DFT results

[DFT (r2SCAN)] YSiBO5 in P31, no. 144: largest electro-optic tensor element r_ij = 0.76 pm/V, (n³r)_max = 4.36 pm/V, largest n³r divided by the dielectric constant along the field = 0.45 pm/V
[r2SCAN + spin-orbit coupling] Cu2CdSnTe2S2 in Fmm2, no. 42, conduction electrons (remark: The undoped crystal's own electrons and holes change the coefficient by 10 μV/K or more up to 10¹⁸ per cm³ at 300 K, up to 10¹⁹ at 600 K and up to 10²⁰ at 900 K, and the second set's often at heavier doping and lower temperature too. Those values hang on the gap, and on giving electrons and holes the same relaxation time. r2SCAN usually makes a gap too narrow. HSE06 gives these bands a gap of 0.53 eV): peak thermoelectric power factor per relaxation time at 900 K for a thermopower magnitude of 100 μV/K or more = 15 ×10¹⁰ W/(m K² s)
[r2SCAN+U] NaU(SO4)2·H2O in P3221 (remark: has imaginary modes; without LO-TO splitting): highest optical phonon frequency at Γ = 3778 1/cm
[DFT (r2SCAN)] ZrAu3 in Pmmn, no. 59: lattice vibrational free energy at 50 K = 18 meV/atom, lattice vibrational free energy at 100 K = 11 meV/atom, lattice vibrational free energy at 200 K = -18 meV/atom, lattice vibrational free energy at 298 K = -59 meV/atom, lattice vibrational free energy at 600 K = -229 meV/atom, lattice vibrational free energy at 1000 K = -514 meV/atom